DFT results

The (10-10) surface of HfIrIn (P-62m) (22.1 Å film) was studied in DFT (PBEsol), where its work function equals 4.3 eV. Within DFT (PBEsol), SrAuSn (P-6m2) is found to have a density of states within about 0.4 eV of the Fermi level of 0.347 states/eV per atom. cubic manganese aluminum(1 1 0) surface (Pm$\bar{3}$m) (18.5 Å film) was studied in MACE-MPA-0 (machine-learned potential), where its surface energy equals 1.7 J/m2. Substitutional Ti on the Sc site in tetragonal ScIrAu$_2$ (P4/mmm) (1 in 8) was studied in SG4, where its density of states within about 0.4 eV of the Fermi level equals 0.285 states/eV per atom. Substitutional B on the C site (site 2 of 3) in rhombohedral Ta$_4$TiC$_5$ (R$\bar{3}$m) (1 in 20) was studied in r2SCAN+SOC (remark: doubtful: it includes the strain energy of another functional's geometry), where its substitution energy equals 0.1 eV. Within DFT (PBEsol), a (001) film of WMoIrAg (about 10 Å thick (on the ordered crystal's own axes), with Nb for the outermost Mo) is found to have a density of states within about 0.2 eV of the Fermi level of 0.726 states/eV per atom. orthorhombic zinc metatitanate(0 1 0) surface (Cmc2$_1$) (20.5 Å film) was studied in SevenNet-l3i5 (machine-learned potential), where its surface energy equals 0.3 J/m2. Within HISS, tetragonal Ti$_2$Au$_2$AlTl (P$\bar{4}$m2) is found to have a bulk modulus of 131 GPa. Within DFT (r2SCAN), monoclinic IrCo$_5$(0 1 0) surface (Cm) (6.4 Å film) (remark: doubtful: it includes the strain energy of another functional's geometry) is found to have a surface energy of 2.4 J/m2. Within DFT (r2SCAN), a neutral F monovacancy (site 3 of 3) in Ruddlesden-Popper K$_3$Cu$_2$F$_7$ (24-atom cell, from the pure elements) is found to have a defect formation energy of 3.6 eV. Within DFT (PBEsol), monoclinic Y$_5$ScN$_6$ (C2/m) (remark: doubtful: the gap is so narrow that the bands may be crossed or inverted) is found to have a theoretical smallest direct gap of 0.457 eV. Ga substituting for Zn in Ca2MgZnBi4 (C2) (1 in 4) was studied in optPBE-vdW (remark: doubtful: it includes the strain energy of another functional's geometry), where its substitution energy equals 0.4 eV. Within HSE06+D3, monoclinic AsPSe$_3$ (C2/m) is found to have a theoretical band gap of 1.3 eV. A neutral Zn monovacancy (site 2 of 3) in monoclinic ordered Mg$_{0.2}$Cd$_{0.2}$Zn$_{0.6}$O (Cm) (30-atom cell, from the pure elements) was studied in MACE-MPA-0 (machine-learned potential), where its defect formation energy equals 4.7 eV. Within DFT (PBEsol), a neutral Se vacancy (next to 1 Be) in MgBeSe2 (Cm) (48-atom cell, from the pure elements) is found to have a defect formation energy of 3.6 eV. Within rev-vdW-DF2, tetragonal MgZrSb (I4/mmm) is found to have a density of states within about 0.2 eV of the Fermi level of 0.469 states/eV per atom. Within DFT (r2SCAN), a neutral Fr vacancy in Fr2AsOF5 (I4mm) (36-atom cell) is found to have a net spin moment of the cell of 1 μB and a largest spin moment on one atom of 0.266 μB. tetragonal La$_3$V$_2$N$_6$(1 0 1) surface (I4/mmm) (11.4 Å film) was studied in HSEsol, where its theoretical band gap equals 0.0 eV. Within AM05, orthorhombic TaMoSi(1 0 0) surface (Pnma) (13.6 Å film) is found to have a density of states within about 0.2 eV of the Fermi level of 0.706 states/eV per atom. rhombohedral Ni$_2$CuAl$_4$ (R$\bar{3}$m) was studied in DFT (PBEsol), where its energy of formation equals -0.5 eV/atom. A (100)-oriented slab of CaAu$_2$Si$_2$ (about 11 Å thick) was studied in DFT (r2SCAN), where its density of states within about 0.2 eV of the Fermi level equals 0.371 states/eV per atom. Substitutional Co on the Mn site in hexagonal Mn$_3$Al$_{10}$ (P6$_3$/mmc) (1 in 6) was studied in r2SCAN+rVV10, where its density of states within about 0.4 eV of the Fermi level equals 0.380 states/eV per atom, its spin polarisation near the Fermi level equals -15.53 %, its net spin moment of the cell equals 9.393 μB and its largest spin moment on one atom equals 2.183 μB. orthorhombic Mg$_3$Y$_2$Au$_2$ (Cmmm) was studied in r2SCAN+rVV10, where its density of states within about 0.4 eV of the Fermi level equals 0.538 states/eV per atom. Within DFT (r2SCAN), substitutional Mg on the Al site (site 4 of 6) in monoclinic Al$_3$AsSb$_2$ (Pm) (1 in 12) is found to have a substitution energy of 0.3 eV.